Computed values

1. Al4GaP4Sb in Cm, No. 8: PET-MAD-S 1.6 (machine-learned potential) shear modulus (Hill average) 42.03 GPa, Young's modulus (Hill average) 105.3 GPa, highest zone-centre vibration of the computed cell 434.9 cm⁻¹, energy of mixing from Ga5P4Sb and Al5P4Sb in the Imm2 structure 9.295 meV/atom
2. Pt2CuZn in Fm-3m, No. 225, (110) slab, 8.5 Å film: GGA-PBEsol surface energy 1.78 J/m2
3. NiAl3 in C2/m, No. 12, (010) slab, 4.2 Å film: GGA-PBEsol work function 4.49 eV
4. CoPtGeSi in Pmn21, (100) surface, 5.2 Å film: r²SCAN density of states within about 0.2 eV of the Fermi level 0.565 states/eV per atom
5. lonsdaleite Si, (11-20) slab, 11.4 Å film, hydrogen-capped: HSE ionization potential 5.03 eV
6. PdNi3Si4 in P21/m, No. 11, O_{i}⁰, 32-atom cell, from the pure elements: r²SCAN (remark: doubtful: it includes the strain energy of another functional's geometry) formation energy 0.32 eV
7. InGa4AlP6 in P3m1, No. 156, Ti_{Ga} (site 1 of 4), 1 in 12: PBE0 (remark: doubtful) computed widest gap near the Fermi level 1.780 eV, computed gap between filled and empty levels 1.780 eV
8. LiSbSe2 in Cm, No. 8, (010) slab, 11.2 Å film: GGA-PBE ionization potential 4.82 eV
9. Y4MgZnSe8 in F-43m, No. 216: PET-OMAD-S (machine-learned potential) transverse speed of sound in a polycrystal 2.004 km/s, elastic Debye temperature 224.2 K
10. Co2ZnGe in Fm-3m, (110) surface, 4.0 Å film: GGA-PBE density of states within about 0.2 eV of the Fermi level 1.428 states/eV per atom
11. In3GaPSb2As in Pmm2, No. 25: PET-OMAD-S (machine-learned potential) longitudinal speed of sound in a polycrystal 3.846 km/s, transverse speed of sound in a polycrystal 2.058 km/s, elastic Debye temperature 222.6 K
12. Nb2CSn MAX phase in P63/mmc, No. 194, V_{Nb}⁰, 32-atom cell: SCAN density of states within about 0.4 eV of the Fermi level 0.490 states/eV per atom
13. InSbTe3 in R3m, No. 160, nanosheet, 1 layer: LDA (remark: doubtful) electron affinity 4.97 eV
14. NiSe in P4/nmm, No. 129, nanosheet, 2 layers: LDA density of states within about 0.2 eV of the Fermi level 1.241 states/eV per atom
15. BiSb3Se2Te4 in Cm, No. 8: PET-OMat-S (machine-learned potential) lowest optical phonon at the zone centre (negative if imaginary) 36.32 cm⁻¹
16. Ga2InP2As in Imm2, No. 44, (010) slab, 6.0 Å film: PET-OMAD-S (machine-learned potential) surface energy 0.84 J/m2
17. TiSTe, V_{Te}⁰ in a sheet, under +3% of biaxial strain in its plane, 36-atom cell: AM05 density of states within about 0.4 eV of the Fermi level 0.469 states/eV per atom, spin polarisation near the Fermi level 12.30 %, net spin moment of the cell 1.378 μB, largest spin moment on one atom 0.162 μB
18. orthorhombic PtSi, (100) slab, 8.4 Å film: GGA-PBEsol mean distance to the nearest neighbour 2.383 Å, distance between the film's outermost nuclei 7.315 Å, shortest distance between two atoms 2.345 Å
19. CdZnO2 in R3m, (11-20) surface, 6.9 Å film: PBEsol+D3 ionization potential 5.57 eV
20. TaTiZnSi in Fmmm, No. 69: MACE-MPA-0 (machine-learned potential) (remark: doubtful: the cell and its end members may not have kept one structure) energy of mixing from Ti2ZnSi and Ta2ZnSi in the Pmmm structure -19.54 meV/atom
21. tetragonal GeS2 in I-42d, No. 122, (110) slab, 7.9 Å film: PET-OMat-S (machine-learned potential) surface energy 0.46 J/m2
22. AlInGaAs3 in Cc: GGA-PBEsol formation energy -0.31 eV/atom
23. HfSSe in P-6m2, No. 187, Cl_{Se}, 1 in 8: PBE+D3(BJ) substitution energy -1.06 eV
24. TiGe2O6 in C2: LAK computed band gap 4.62 eV
25. orthorhombic Mo2C, (010) slab, 12.1 Å film: BLYP work function 3.47 eV [observed: Mo2C (phase not stated): work function = 4.74 eV]
26. Mg2SnS3 in P-3m1, No. 164, (10-10) slab, 13.1 Å film: GGA-PBEsol ionization potential 4.13 eV
27. HfZr2TaS8 in P2, No. 3: MACE-MPA-0 (machine-learned potential) (remark: doubtful: it includes the strain energy of another functional's geometry) formation energy -1.38 eV/atom
28. Ga2Te5 in I4/m, No. 87, (100) slab, 7.9 Å film: GGA-PBEsol electron affinity 4.16 eV
29. wurtzite InAs, (11-20) slab, 8.6 Å film: LDA electron affinity 4.06 eV [observed: InAs (zincblende, F-43m): electron affinity = 4.9 eV (298 K)]
30. In4Te2SeS in P3m1, No. 156, Sb_{Se}, 1 in 4: HSE computed widest gap near the Fermi level 0.486 eV, computed gap between filled and empty levels 0.000 eV
31. Ti2SiGeO8 in Immm, No. 71, V_{Ti}⁰, 36-atom cell, from the pure elements: r²SCAN formation energy 15.12 eV
32. GeSi2N4 in P21/m, No. 11: GGA-PBE computed band gap 3.73 eV